First-principles data

amorphous InGaZnO4 (cooled at 3 K/ps), O atom (bonded to 2 In, 1 Ga and 1 Zn; to 1 In, 1 Ga and 1 Zn without the defect; 3.56 Å from the defect) at interstitial H (charge +1; as a hydroxyl; nearest metals Zn at 2.5 Å, Zn at 2.6 Å, In at 2.7 Å, Zn at 2.9 Å and Zn at 3.0 Å) | LAK on r2SCAN geometries (remark: such values missed their lab check; a learned potential made the glass) | nuclear quadrupole coupling constant C_Q of ¹⁷O 1.74 MHz
non-polar orthorhombic ZrO2 (space group Pbcn) doped with 18.8 cat.% Sn, stress-free, one quasi-random Zr26Sn6O64 cell | r2SCAN meta-GGA (remark: not checked against measurements) | relative energy with respect to the ferroelectric Pca2_1 phase 0.6 meV per formula unit
water-solvated [Sn(C2H6O7P2)(H2O)3] complex, roughly square pyramidal, singlet, ligand bound by 2 phosphoryl O, protonated at alcohol O and phosphoryl O ×2; ligand, in any protonation state: 1-hydroxyethane-1,1-diphosphonate | ωB97M-V/SMD//B3LYP-D4 with no outer waters | HOMO energy level (E_HOMO) -9.764 eV | LUMO level (possibly a diffuse orbital) 0.684 eV | ΔG_solv (implicit solvent) -225.7 kJ/mol | total dipole moment 20.94 D
a-In–Ga–Zn–O with cation ratio In:Ga:Zn = 10:1:1, O atom (bonded to 2 In and 1 Ga; 3.53 Å from the defect) at interstitial H (charge -1; as a hydroxyl; nearest metals Zn at 2.5 Å, In at 2.6 Å, In at 2.6 Å, In at 3.0 Å and In at 3.3 Å) | r2SCAN meta-GGA (remark: such values missed their lab check; a learned potential made the glass; it may ionize in a larger cell; metals trap two of the electrons, and in HSE06 such forms are almost never as stable as charge +1) | nuclear quadrupole coupling constant C_Q of ¹⁷O 4.69 MHz | quadrupolar asymmetry parameter ηQ 0.61
isolated neutral S–Sc atom pair, lowest electronic state found, relative to the separate atoms | scalar-relativistic PBE0 (remark: not checked against measurements) | interaction potential at an internuclear distance of 0.15 Å 11583.3 eV | interaction potential at an internuclear distance of 0.2 Å 6644.1 eV | interaction potential at an internuclear distance of 0.25 Å 4241.0 eV | interaction potential at an internuclear distance of 0.3 Å 2885.7 eV | interaction potential at an internuclear distance of 0.35 Å 1975.2 eV | interaction potential at an internuclear distance of 0.4 Å 1394.4 eV
tetragonal (P42/nmc) HfO2 with uncompensated vacancies on 3.12% of the O sites, clamped to the polar phase's (111) plane at -2% biaxial strain, in its own lowest orientation, Hf32O62 cell | r2SCAN+rVV10 (remark: not checked against measurements; the tetragonal cell is distorted, and is tetragonal only on average) | pseudocubic short-axis length 5.084 Å | intermediate pseudo-cubic cell parameter 5.086 Å | longest cell edge in the pseudocubic setting 5.238 Å
the reaction AlH(CH3)2Cl* + NiCl* → AlH(CH3)Cl* + Ni(CH3)Cl* on Al/Ni-terminated NiAl(110) | r2SCAN+rVV10//rev-vdW-DF2 (remark: this method puts whole depositions too far uphill) | reaction energy relative to isolated adsorbed species, without coadsorbate interactions -1.27 eV
rearranged form of amorphous SiO2 with F, recoil ejection of F from the surface, kick along the outward normal to the F atom, which has 1 F-Si bond to the surface and is outermost, 1.45 nm² cell at 0 K, one trajectory after a recoil of 8.741 eV | r2SCAN molecular dynamics (remark: a learned potential made the glass) | peak retarding force on the recoiling fluorine atom 4.90 eV/Å | height of the F atom above its initial position when the force peaks 0.62 Å | zenith angle of the direction of travel as the ejected F clears the surface 31 deg | lateral kinetic energy of the F atom as it clears the surface 0.28 eV | E_kin of the slab at the instant the ejected F clears the surface 0.43 eV | greatest atomic displacement in the substrate at the instant the recoiling F escapes 0.51 Å
S-site Si in free-standing 2H-WS2 single layer | HSE06 hybrid DFT (remark: the spin is unsure; such sites, shapes and spins missed their lab check) | total spin magnetisation (q = 0) 0.0 Bohr magnetons
one Li atom on free-standing monolayer GaS with one S vacancy in the upper face, where it lands from above | r2SCAN+rVV10 | electrons lost by Li according to Bader charge analysis 0.92 e | Hirshfeld magnetic moment of Li 0.01 Bohr magnetons | spin moment of the whole cell (N↑ − N↓) 1 Bohr magnetons | r_min(Li–S) 2.34 Å
N on O's site in amorphous In-Ga oxide (In:Ga = 3:1), at an O site originally bonded to Ga at 2.01 Å, In at 2.07 Å, In at 2.08 Å, In at 2.28 Å, Fermi level at the conduction band minimum, against ½N2 and ½O2 | DD-PBE0 (remark: a learned potential made the glass; not checked against measurements, and a related check on crystals missed; a single hole may be bound too weakly; one site in one model) | energy required to form the defect in charge state 0 4.89 eV
elementary step *SiHBr2 → *SiHBr + *Br on the Si/Ti-terminated (131) facet of TiSi2 (C54 structure, a < b < c) | harmonic transition-state theory on optB88-vdW//rev-vdW-DF2 (remark: the same calculation in rev-vdW-DF2 missed its lab check on barriers) | base-10 logarithm of the forward reaction rate constant in s⁻¹ at 200 °C 12.5 | base-10 logarithm of the forward reaction rate constant in s⁻¹ at 300 °C 12.5 | base-10 logarithm of the forward reaction rate constant in s⁻¹ at 400 °C 12.5 | log10 of the backward rate constant in site⁻¹ s⁻¹ at 300 °C and unit coverages 5.7
interstitial Ru impurity in carbon-doped silicon oxide (SiCOH) with 2 CH3 per 3 Si, charge 0, mean over cells | r2SCAN+rVV10 on r2SCAN geometries (remark: not checked against measurements; the glass is a bond-switching model; a saddle is unconfirmed; a lower path may be missing; an electronic state is unsure) | overall barrier to travel 10 Å from the most stable position 3.36 eV
baddeleyite (zirconia), C-on-O substitution, charge +3, spin 1/2, on the O site with 3 Zr at a mean 2.09 Å, about C1 symmetry, nucleus: O with 4 Zr at 2.14 to 2.32 Å, 2.56 Å from the atom with the most spin | HSE06 hybrid DFT | isotropic ¹⁷O HFCC -11.0 MHz | anisotropic part b of the ¹⁷O hyperfine interaction (A∥ = a_iso + 2b) -2.87 MHz | ¹⁷O quadrupolar coupling constant CQ -0.98 MHz | electric field gradient asymmetry parameter 0.45 | spin-up minus spin-down electron count in the atom's Voronoi cell 0.022 electrons | spin-up minus spin-down s occupation in the atom's PAW sphere 0.001 electrons
cleavage of hydrogen from surface-bound CH3CHCH, with CH3CCH and H both staying adsorbed, on Mo3Si(110) terminated by silicon | optB88-vdW//rev-vdW-DF2 (remark: the same calculation in rev-vdW-DF2 missed its lab check) | activation energy from the adsorbed reactant 0.82 eV
the aqueous cleavage of the Si-O bond of Si(OH)3-OGe(OH)3 (a cluster model of SiGe's oxide) by HF2⁻, 3 further explicit waters, etchant at 1 mol/L, associative path | r2SCAN-D4/SMD//B3LYP-D4 (remark: this method missed its lab check; the change with temperature is unreliable) | log10(k_Eyring/s⁻¹) per bond at 80 °C with 1 mol/L etchant 6.1
amorphous In-Zn-O with In:Zn = 1:1, Zn atom (bonded to 5 O; 2.48 Å from the defect) at interstitial H (charge +1; as a hydroxyl; nearest metals Zn at 2.3 Å, Zn at 2.5 Å, In at 2.7 Å, Zn at 2.7 Å and In at 2.9 Å) | LAK on r2SCAN geometries (remark: such values missed their lab check; a learned potential made the glass; includes a lasting rearrangement of the glass) | QCC C_Q for Zn-67 17.4 MHz
gas-phase reaction ReCp(vtms)(CO)2 → ReCp(CO)2 + SiMe3(vinyl), vtms: vinyltrimethylsilane | ωB97M-V//PBE0-D3(BJ) (remark: not checked against measurements) | enthalpy of bond dissociation at 298 K 224.6 kJ/mol | ΔrG (298 K, 1 bar) 165 kJ/mol | ΔrG (500 K, 1 bar) 123 kJ/mol | ΔrG (700 K, 1 bar) 82 kJ/mol
Cl on O's site in amorphous In-Ga oxide (In:Ga = 1:2), at an O site originally bonded to Ga at 1.87 Å, Ga at 1.88 Å, Ga at 2.04 Å, Fermi level at the conduction band minimum, against ½Cl2 and ½O2 | r2SCAN meta-GGA (remark: a learned potential made the glass; not checked against measurements; one site in one model) | energy required to form the defect in charge state +1 2.17 eV | energy required to form the defect in charge state -1 3.98 eV
AlCl2⁻ formation through loss of neutral SiH3 in DEA to gaseous Al(SiH3)Cl2 | ωB97M-V//ωB97X-D3(BJ) (remark: not checked against measurements) | reaction threshold energy from thermochemistry at 0 K 0.64 eV
isolated neutral Cl–Ir atom pair, lowest electronic state found, relative to the separate atoms | scalar-relativistic CCSD(T) (remark: not checked against measurements) | interaction potential at an internuclear distance of 0.9 Å 215.2 eV
gas-phase dissociation WCl5(OiPr) → WCl5 + OiPr | ωB97M-V//ωB97X-D3(BJ) (remark: not checked against measurements) | D_0 2.74 eV
C in Fd-3m, interstitial C next to interstitial C, in its lowest form at each charge | r2SCAN meta-GGA | P_min (q = 0), lowest principal value of the elastic dipole tensor Pij (P > 0 for expansion) 23.9 eV | intermediate eigenvalue of the elastic dipole tensor in charge state 0 (positive for lattice expansion) 56.9 eV | highest principal component of the elastic dipole tensor, P_max (charge state 0, positive for expansion of the host) 84.6 eV
the aqueous cleavage of the Ga-P bond of GaCl2(H2O)-PH2 (a cluster model of GaP) by HF, 3 further explicit waters, etchant at 1 mol/L, a path on which the metal first binds the new group | ωB97M-V/SMD//B3LYP-D4 (remark: this method missed its lab check; the metal has fewer neighbors than in many solids, so may react far more easily than its film; the metal may hold too few waters; ωB97M-V's barriers on metals are below measured ones) | ΔG‡ component at 25 °C from the electronic energy in vacuum -53.6 kJ/mol | ΔΔG‡_solv (continuum model, 25 °C) 46.8 kJ/mol | ΔZPVE term in ΔG‡ (25 °C) -1.0 kJ/mol | ΔH‡_thermal (25 °C, excl. ZPE) -0.6 kJ/mol | activation entropy term −TΔS‡ at 25 °C 53.8 kJ/mol
transfer of one I atom from adsorbed cyclo[CH(SiI3)CHCHCHCH] to the surface, giving cyclo[CH(SiI2)CHCHCHCH]*, on the silicon-terminated (111) facet of NiSi2 | harmonic transition-state theory on RPBE//rev-vdW-DF2 | base-10 logarithm of the forward reaction rate constant in s⁻¹ at 200 °C 3.3 | base-10 logarithm of the forward reaction rate constant in s⁻¹ at 300 °C 5.0 | base-10 logarithm of the forward reaction rate constant in s⁻¹ at 400 °C 6.2 | log10 of the backward rate constant in site⁻¹ s⁻¹ at 300 °C and unit coverages -1.5 | log₁₀ of the surface reaction probability per collision from the gas phase at 300 °C -14.3
CdTe in F-43m, slip by 1/2[1-10] on (111), in the shuffle set, under 2% compressive biaxial strain in the plane | HSE06 on r2SCAN geometries (remark: not checked against measurements) | γus (normal relaxation only) 476 mJ/m²
(010) surface of brookite (Pbca) TiO2, long axis a, bare, lowest termination found | r2SCAN+rVV10 (remark: not checked against measurements) | surface energy 1.28 J/m²
monoclinic gallium oxide, Mg-on-Ga substitution paired with the H interstitial, charge +1, spin 1/2, on the Ga site with 6 O at a mean 2.00 Å, about C1 symmetry, nucleus: Ga with 6 O at 1.93 to 2.11 Å, 2.11 Å from the atom with the most spin | DD-PBE0 on HSE06 geometries (remark: the isotropic part lacks core polarization) | isotropic hf interaction constant a of ⁶⁹Ga -37.7 MHz | axial hyperfine coupling constant b of ⁶⁹Ga (with A∥ = a + 2b) -0.34 MHz
gas-phase oxidative addition of CH3OH to MoCl4 to form MoH(CH3O)Cl4 | PW6B95-D3(BJ)//ωB97X-D3(BJ) (remark: the same calculation in ωB97M-V missed its lab check on transition metals' reaction enthalpies) | ΔrH(298 K) 104.0 kJ/mol
cyclo[CH2CH2CH2CHCH] adsorbed on Si-terminated ZrSi2(021) (axes c < a < b) | detailed balance with unit sticking on optB88-vdW//rev-vdW-DF2 (remark: the same calculation in rev-vdW-DF2 missed its lab check on binding energies) | log10 k_des(200 °C) in s⁻¹ 4.9 | log10 k_des(300 °C) in s⁻¹ 7.2 | log10 k_des(400 °C) in s⁻¹ 8.8
reaction RuO(dmbd)* → RuO* + dmbd* on Ru(0001), dmbd: 2,3-dimethylbutadiene | optB88-vdW//rev-vdW-DF2 (remark: this method puts whole depositions too far uphill) | reaction energy relative to isolated adsorbed species, without coadsorbate interactions 0.00 eV
encounter complex for gas-phase formation of Ta(N(CH3)2)I4 and SiH3I from TaI5 and SiH3N(CH3)2 by ligand exchange, singlet | PW6B95-D3(BJ)//ωB97X-D3(BJ) (remark: not checked against measurements) | enthalpy at 298 K with respect to the infinitely separated reactants -59.6 kJ/mol